DFT results

Crystal  Case  Functional  Remark  Average H–Si ICOHP of added H bonded to 1 Si [eV]  Mean H-Si bond order (ICOBI) for added H bonded to 1 Si
H adsorbed on clean Si(111)-2×2 (adatom and rest-atom structure), 3.9 atoms/nm²  1.53 nm² surface cell  r2SCAN+rVV10  from a provisional projection  -6.01  0.91